DFT results

α-quartz SiO2 (P3121), neutral Si vacancy, 27-atom cell, Si-rich | PET-OMat-S (machine-learned potential) | E$_{f}$: 15.9 eV
Ni3S2 (R32), (0001) surface, 7.0 Å film | r²SCAN (remark: doubtful: it includes the strain energy of another functional's geometry) | surface energy γ: 1.4 J/m^2
(100) ZrTiO$_{4}$ surface (P2$_{1}$, No. 4), film thickness 9.9 Å | GGA-PBEsol | ionization energy: 7.3 eV
(010) WZrSi$_{2}$ surface (Pmc2$_{1}$, No. 26), film thickness 10.0 Å | r²SCAN | mean distance to the closest neighbouring atom: 2.486 Å | film thickness measured between the outermost atomic centers: 8.974 Å | shortest nearest-neighbor distance: 2.345 Å
C15 LaRu$_{2}$ (Fd$\bar{3}$m, No. 227), substitutional Cu on the Ru site ($\mathrm{Cu_{Ru}}$), 1-in-16 replacement | BLYP (remark: doubtful: it includes the strain energy of another functional's geometry) | energy of substitution: -0.4 eV
NbMoTe$_{4}$ (P$\bar{6}$m2, No. 187), neutral H interstitial defect ($\mathrm{H_{i}}$), vs. pure elements, 24 atoms/cell | rVV10 | E$_{f}$: -0.8 eV
W$_{3}$MoSi$_{8}$ (P2/m, No. 10), neutral W vacancy ($\mathrm{V_{W}}$) (site 2 of 2), vs. pure elements, 24 atoms/cell | AM05 (remark: doubtful: it includes the strain energy of another functional's geometry) | E$_{f}$: 3.6 eV
(100) HfTi$_{2}$ surface (C2/m, No. 12), film thickness 4.8 Å | GGA-PBEsol | electron work function: 4.2 eV
Hg, thin film exposing the (001) face, thickness ≈ 8 Å, In substituted for the outermost Hg | r²SCAN (remark: doubtful) | electronic density of states near the Fermi level (within about 0.2 eV): 0.528 states/eV per atom
Ge5STe4 (Cm), (010) surface, 6.1 Å film | GGA-PBEsol (remark: doubtful: it includes the strain energy of another functional's geometry) | surface energy γ: 0.5 J/m^2
HfZrC$_{2}$ (Pmmn, No. 59), neutral Hf vacancy ($\mathrm{V_{Hf}}$), vs. pure elements, 32 atoms/cell | GGA-PBE (remark: doubtful: it includes the strain energy of another functional's geometry) | E$_{f}$: 9.2 eV
HfZrTiSe$_{6}$ (P3m1, No. 156), substitutional Nb on the Zr site ($\mathrm{Nb_{Zr}}$), 1-in-4 replacement | PBE+D3(BJ) | unit-cell parameter a: 3.620 Å | unit-cell edge length c: 17.93 Å | mean dopant-site bond length (CN = 6): 2.615 Å | change in average atomic volume: -1.492 %
CuAu-ordered GaAlN2 (P-4m2), Si substituting for N, 12.5% Si | GGA-PBE (remark: doubtful) | net μ$_{spin}$ per cell: 0.118 Bohr magnetons | maximum spin magnetic moment on a single atom: 0.025 Bohr magnetons
La$_{4}$Hf$_{3}$TiO$_{14}$ (R$\bar{3}$m, No. 166) | GGA-PBE | m$_{h}$* (harmonic average over directions): 0.713 mₑ | mixing energy relative to La$_{2}$Ti$_{2}$O$_{7}$ and La$_{2}$Hf$_{2}$O$_{7}$ in the Fd$\bar{3}$m structure: 2.619 meV/atom
(111) AuCu3-type ScIn$_{3}$ surface (Pm$\bar{3}$m, No. 221), film thickness 12.9 Å | GGA-PBE | electronic density of states near the Fermi level (within about 0.2 eV): 0.546 states/eV per atom
SnPtS$_{2}$Se$_{2}$ (Pm, No. 6), nanosheet, 2 ML | PET-MAD-S 1.6+D3(BJ) (machine-learned potential) | cleaving energy: 0.4 J/m^2